Ti5V8 (R-3m) | GGA-PBEsol | N(E) within ~0.4 eV of EF: 1.634 states/eV per atom
Mg3ZrAu2 (Pmc2_1), Zr_{Mg}[0] center (next to 5 Au, 4 Mg and 4 Zr), 24 atoms per supercell | GGA-PBEsol | N(E) within ~0.4 eV of EF: 0.590 states/eV per atom
Ta2Te3, V_{Ta}[0] center (11-fold site) in a sheet, Ta-rich limit, 30-atom supercell | r2SCAN+SOC (remark: doubtful: it includes the strain energy of another functional's geometry) | defect formation energy: 1.31 eV
Al6N2P3As (Cm), P_{N}[0] center (site 2 of 2), 36 atoms per supercell | r2SCAN+D4 | computed widest band gap in the vicinity of the Fermi level: 1.109 eV | computed energy gap between occupied and unoccupied states: 1.109 eV
BaRhCu2 (R3m) | r²SCAN | lattice parameter a: 4.320 Å | c lattice constant: 16.17 Å | ρ: 7.004 g cm⁻³ | average nearest-neighbor distance ⟨dNN⟩: 2.613 Å | shortest nearest-neighbor distance: 2.502 Å
Mg3Cd5S8 (R3m), Mg_{Cd}[0] center (site 2 of 5), 48-atom supercell, referenced to the pure elements | GGA-PBEsol | defect formation energy: -1.60 eV
MgZrNi2Bi2 (I-42d), (110) surface, 6.6 Å film | DFT-LDA (remark: doubtful: it includes the strain energy of another functional's geometry) | specific surface energy: 1.39 J m-2
La2GaN3 (C2/c), (001) surface, 11.9 Å film | DFT-LDA | electron affinity: 2.63 eV